Computed values

## missing O atom near the interface of amorphous SiO2 with amorphous InGaZnO4, atomistic model 2, 1.8 Å into the amorphous SiO2 from interface 2
r²SCAN results
remark: one site in one model; a metastable level in HSE06; the same calculation in HSE06 missed its lab check
thermodynamic charge-state transition energy (+1/0) measured from the valence band top of amorphous InGaZnO4: 1.48 eV

## a-InGaZnO4 (cooling rate 270 K/ps), In atom (bonded to 5 O; 3.99 Å from the defect) at interstitial H (charge -1; as H on metal; nearest metals In at 1.8 Å, Zn at 2.0 Å, Zn at 2.5 Å, Ga at 3.2 Å and Zn at 3.2 Å)
r²SCAN results
remark: not checked against measurements; a learned potential made the glass; usually not the lowest form at this charge; includes a lasting rearrangement of the glass; without the cell's charged background, about 0.2 eV higher per unit of positive charge; with the core hole its sign may differ
initial-state contribution to the In 1s binding energy shift from the average over In atoms in the defect-free film: -0.19 eV
defect-induced initial-state shift in the In 1s binding energy of the same atom: -0.27 eV